DFT results

At the PBE level, neutral O_i in InKS2 [R-3m, No. 166] (28-atom supercell, referenced to the pure elements) shows a formation energy of -1.01 eV.

According to LDA, the (110) surface plane of Co2FeNi [P4/mmm, No. 123] (film 3.5 angstroms in thickness) has a density of states within about 0.2 eV of the Fermi level of 1.494 states/eV per atom, a spin polarisation near the Fermi level of -68.34 % and a largest spin moment on one atom of 2.935 μB.

According to PBEsol, Te8WZr [P422, No. 89] has a lattice constant a of 6.462 Å, a lattice constant c of 6.861 Å, a density of 7.510 g/cm³, a mean distance to the nearest neighbour of 2.834 Å and a shortest distance between two atoms of 2.823 Å.

According to PBE0@PBE, the (100) surface plane of Al2BN3 [Cmc21, No. 36] (film 8.9 angstroms in thickness) has an electron affinity of 1.54 eV.

At the LDA level, Cd2Cl6Zn [P-3m1, No. 164] shows a calculated widest gap near the Fermi level of 3.318 eV and a calculated gap between filled and empty levels of 3.318 eV.

According to r²SCAN, the (0001) surface plane of Cu3Sn [P63/mmc, No. 194] (film 8.5 angstroms in thickness) has a mean distance to the nearest neighbour of 2.605 Å, a distance between the film's outermost nuclei of 6.763 Å and a shortest distance between two atoms of 2.551 Å.

At the PBEsol level, C27In2Si25 [Imm2, No. 44] (middle dopant–dopant configuration) (remark: doubtful) shows a net spin moment of the cell of 0.354 μB, a largest spin moment on one atom of 0.017 μB and an interaction energy of the pair (negative for attraction) of -0.270 eV.

At the r²SCAN+rVV10 level, P_Te (next to 3 Bi) in BiGeSbTe4 [R3m, No. 160] (substituted fraction x = 1/16) shows a substitution energy of 1.08 eV.

At the PBEsol level, Cd2Hg2SSe3 [Pm, No. 6] shows a mean distance from Hg to its 4 nearest neighbours of 2.635 Å.

At the PBE+D3(BJ) level, Al6Ga2Se5Te3 [Pm, No. 6] shows a hole mass (harmonic mean over directions) of 0.313 m_e.

At the r²SCAN level, CoSn2 (cobalt distannide) [I4/mcm, No. 140] shows a density of states within about 0.4 eV of the Fermi level of 0.488 states/eV per atom.

At the LDA level, Al3GaSb4 [P-43m, No. 215] shows a volume of 28.2 Å³/atom.